Calculated properties

When TmCsTe2 (R-3m) is calculated with DFT (PBEsol), the density of states within about 0.2 eV of the Fermi level is 2.405 states/eV per atom, the mean Fermi velocity is 0.660 10⁵ m/s, the spin polarisation near the Fermi level is -84.80 % and the largest spin moment on one atom is 1.518 μB.
We ran DFT (r2SCAN) on Mo3VSe4Te4 (Pm) (-4.5% [010] uniaxial strain) and found that its density of states within about 0.4 eV of the Fermi level is 0.378 states/eV per atom.